Simulation summary

* wurtzite-type AlN with yttrium substituted on 8.33% of the cation sites, stress-free, one Al44Y4N48 SQS, homogeneous ferroelectric reversal along the path through the layered-hexagonal nonpolar reference: r2SCAN+rVV10 average volume per cation in the transition-state structure 20.66 Å3, c/a at the transition state 1.282, calculated bandgap energy (at the transition state) 3.32 eV
* a-Si3N4 slab terminated by NH2 (4.3 nm⁻²) and NH (4.3 nm⁻²), RuO4 adsorbed on a full inhibitor layer of butanoic acid (bound by nPrCOOH + NH2* → C4H7O2* + NH3; 4.3 per nm²), 1.16 nm² of surface per supercell: transition-state theory on HSE06-D3(BJ)//r2SCAN+rVV10 (remark: not checked against measurements; one patch of a glass that a learned potential made; the slab has a lower form; with estimated vibrations) Arrhenius desorption activation energy of the intact molecule at 250 °C 0.43 eV, base-10 logarithm of the rate constant for desorption of the intact molecule in s⁻¹ at 150 °C 10.2, base-10 logarithm of the rate constant for desorption of the intact molecule in s⁻¹ at 250 °C 11.3, base-10 logarithm of the rate constant for desorption of the intact molecule in s⁻¹ at 350 °C 11.9
* AlN(10-10), with one NH2 on each top Al and one H on each top N, etch step *Al + *NH2 + HF(g) → *Al-F + NH3(g) (HF turning NH2 into NH3), 0.93 nm² cell: r2SCAN+rVV10 (remark: not checked against measurements; a higher saddle may lie on the way; the saddle covers only a later part of the step; the saddle covers only part of the step) backward barrier from the surface-bound products 1.34 eV
* substitutional defect Co_W in an unsupported 2H-WS2 sheet one monolayer thick: r2SCAN+rVV10 favoured charge state q for EF in the middle of the gap 0.00 e
* H-terminated Si(100)-(2×1), one H per surface dimer atom, (1,3-cyclohexadiene)(p-cymene)ruthenium adsorbed, 1.18 nm² of surface per supercell: transition-state theory on rev-vdW-DF2//r2SCAN+rVV10 (remark: not checked against measurements; crowded by its periodic images) Arrhenius desorption activation energy of the intact molecule at 250 °C 0.64 eV, base-10 logarithm of the rate constant for desorption of the intact molecule in s⁻¹ at 150 °C 10.6, base-10 logarithm of the rate constant for desorption of the intact molecule in s⁻¹ at 250 °C 12.1, base-10 logarithm of the rate constant for desorption of the intact molecule in s⁻¹ at 350 °C 13.1
* alpha-quartz SiO2 (P3221), Cu on Si's site: r2SCAN meta-GGA (remark: the spin is unsure) m_loc(Cu), q = -1, PAW-sphere projection 1.03 Bohr magnetons, m_loc(Cu), q = -2, PAW-sphere projection 0.73 Bohr magnetons
* gas-phase reaction of RhCl(CO) with SiH4 giving the oxidative-addition product RhH(SiH3)Cl(CO): ωB97X-D3(BJ) Hirshfeld charge of the rhodium atom in the product 0.28 e
* reaction SiH3N(CH3)2* → SiH2N(CH3)2* + H* on Ni-terminated δ-Ni2Si(100) (axes b < a < c) precovered with 1.3 iPr-amd per nm², 1.57 nm² cell, iPr-amd: N,N'-diisopropylacetamidinate: optB88-vdW//rev-vdW-DF2 (remark: the same calculation in rev-vdW-DF2 missed its lab check on clean surfaces' barriers; the layer rearranges into a higher form than its reference, and a lower one may exist) transition-state level on the energy profile, with the gas-phase reactant as zero -1.37 eV